DFT results

ordered In0.5Ga0.5Se, two-dimensional structure, uniaxial strain of +1.6% parallel to the shortest primitive vector by DFT-PBEsol -> strain energy 1.392 meV per atom, uniaxial membrane stress (negative in compression) 0.906 N/m
ordered Sn0.25Si0.75O2 (P3m1, no. 156) by DFT (LDA) -> enthalpy of formation -2.49 eV per atom
TiVSi4 (Amm2, no. 38) by MS2 -> density of states N(E) averaged over approximately E_F ± 0.2 eV 0.441 states/eV per atom
Sn2TeO5 (C2/c) by DFT-PBE (remark: doubtful: it includes the strain energy of another functional's geometry) -> enthalpy of formation -0.90 eV per atom
SnHfO4 (Cmmm, no. 65) by DFT (LDA) -> calculated minimum vertical band gap 2.226 eV
MgBi2TiO6 (R-3) by DFT-PBEsol -> average volume per atom 12.2 Å3/atom
AuCoNbY (Amm2, no. 38) by AM05 -> density of states N(E) averaged over approximately E_F ± 0.2 eV 0.547 states/eV per atom, average electron speed at the Fermi level 3.357 10⁵ m/s
TiMnAl (Amm2) by DFT-PBE -> max. atomic spin moment m_s 1.680 μ_B